We ran r²SCAN+rVV10 on the (0001) surface of Ca3As2 (P-3m1) (ending in Ca over As) and found that its change in distance of the outermost Ca atoms from the slab midplane on relaxation is -0.05 angstrom.
When the (110) surface of pseudowollastonite-type SrGeO3 (C2/c) (ending in half a plane of SrO2 over O) is calculated with DFT (r2SCAN), the change in distance of the outermost O atoms from the slab midplane on relaxation is -0.08 angstrom and the change in distance of the outermost Sr atoms from the slab midplane on relaxation is -0.20 angstrom.
We ran r²SCAN+rVV10 on a (110) slab of beta-mercury sulfide (No. 216) (outermost layer a half-occupied layer of HgS, subsurface HgS) and found that its change in distance of the outermost Hg atoms from the slab midplane on relaxation is -0.62 angstrom and its change in distance of the outermost S atoms from the slab midplane on relaxation is 0.11 angstrom.
We ran DFT (r2SCAN) on a (0001) slab of rhombohedral Ag6 F12 Zr1 (No. 148) (outermost layer 3 F, subsurface 3 F and 3 Ag) and found that its change in distance of the outermost F atoms from the slab midplane on relaxation is -0.03 angstrom.
We ran DFT (r2SCAN) on a (0001) slab of NbMn₂ Laves phase (outermost layer a half-occupied layer of Mn, subsurface Nb) and found that its change in distance of the outermost Mn atoms from the slab midplane on relaxation is 0.05 angstrom.
We ran r²SCAN+U on a (011̄2) slab of rhombohedral cuprous ferrite (outermost layer O, subsurface CuFe) and found that its change in distance of the outermost O atoms from the slab midplane on relaxation is -0.09 angstrom.
When a (110) slab of antiperovskite Sc₃InN (outermost layer a half-occupied layer of Sc, subsurface ScInN) is calculated with DFT (r2SCAN), the change in distance of the outermost Sc atoms from the slab midplane on relaxation is -0.23 angstrom.
When a (010) slab of monoclinic manganese metasilicate (No. 15) (outermost layer MnO₂, subsurface Mn) is calculated with r²SCAN+U, the change in distance of the outermost Mn atoms from the slab midplane on relaxation is -0.26 angstrom and the change in distance of the outermost O atoms from the slab midplane on relaxation is -0.07 angstrom.
We ran r²SCAN+rVV10 on a (101) slab of orthorhombic As1 B1 Ba1 S4 (No. 62) (outermost layer S, subsurface 2 S) and found that its change in distance of the outermost S atoms from the slab midplane on relaxation is 0.02 angstrom.
We ran r²SCAN+rVV10 on a (0001) slab of rhombohedral Ge1 O3 Sn1 (No. 148) (outermost layer Sn, subsurface 3 O) and found that its change in distance of the outermost Sn atoms from the slab midplane on relaxation is 0.01 angstrom.
When the (111) surface of Ba6Sn2NF (Fm-3m) (ending in half a plane of F over Ba3Sn) is calculated with r²SCAN+rVV10, the change in distance of the outermost F atoms from the slab midplane on relaxation is -0.35 angstrom.
When a (101̄) slab of double perovskite Sr₂CaMoO₆ (outermost layer O, subsurface O and O) is calculated with DFT (r2SCAN), the change in distance of the outermost O atoms from the slab midplane on relaxation is -0.32 angstrom.
We ran r²SCAN+rVV10 on a (100) slab of orthorhombic indium(I) selenide (No. 58) (outermost layer In, subsurface Se and In) and found that its change in distance of the outermost In atoms from the slab midplane on relaxation is -0.85 angstrom.
We ran r²SCAN+U on the (100) surface of InVF4 (C2/c) (ending in half a plane of In over F) and found that its change in distance of the outermost In atoms from the slab midplane on relaxation is -0.36 angstrom.
We ran DFT (r2SCAN) on a (101̄2) slab of hexagonal P1 Pd1 Sm1 (No. 194) (outermost layer PdP, subsurface 2 Sm) and found that its change in distance of the outermost Pd atoms from the slab midplane on relaxation is -0.06 angstrom and its change in distance of the outermost P atoms from the slab midplane on relaxation is -0.23 angstrom.
When a (100) slab of kyawthuite (bismuth antimonate) (outermost layer a half-occupied layer of Bi, subsurface O) is calculated with DFT (r2SCAN), the change in distance of the outermost Bi atoms from the slab midplane on relaxation is -0.64 angstrom.
We ran DFT (r2SCAN) on the (0001) surface of Ba2Cu2IrO6 (R-3m) (ending in Ba over CuO3) and found that its change in distance of the outermost Ba atoms from the slab midplane on relaxation is -0.19 angstrom.
We ran r²SCAN+rVV10 on a (101̄) slab of monoclinic Bi2 Cl1 In1 S4 (No. 12) (outermost layer S, subsurface S and Bi) and found that its change in distance of the outermost S atoms from the slab midplane on relaxation is -0.01 angstrom.
We ran DFT (r2SCAN) on the (100) surface of CaCuP2O7 (P21/c) (ending in Ca over O) and found that its change in distance of the outermost Ca atoms from the slab midplane on relaxation is -0.38 angstrom.
When a (101̄0) slab of hexagonal Ca1 Hg1 Pb1 (No. 194) (outermost layer HgPb, subsurface 2 Ca) is calculated with DFT (r2SCAN), the change in distance of the outermost Hg atoms from the slab midplane on relaxation is 0.43 angstrom and the change in distance of the outermost Pb atoms from the slab midplane on relaxation is 0.18 angstrom.
We ran r²SCAN+U on a (101̄) slab of monoclinic iron(II) oxide (No. 15) (outermost layer FeO, subsurface FeO) and found that its change in distance of the outermost O atoms from the slab midplane on relaxation is 0.00 angstrom and its change in distance of the outermost Fe atoms from the slab midplane on relaxation is -0.03 angstrom.
We ran DFT (r2SCAN) on a (110) slab of orthorhombic Al1 B2 Co2 (No. 65) (outermost layer Co, subsurface B) and found that its change in distance of the outermost Co atoms from the slab midplane on relaxation is -0.20 angstrom.
We ran DFT (r2SCAN) on a (001) slab of tetragonal Au2 Hf1 (No. 139) (outermost layer Au, subsurface Hf) and found that its change in distance of the outermost Au atoms from the slab midplane on relaxation is -0.03 angstrom.
When the (100) surface of Y2WO6 (P2/c) (ending in half a plane of YO2 over O) is calculated with DFT (r2SCAN), the change in distance of the outermost Y atoms from the slab midplane on relaxation is -0.19 angstrom.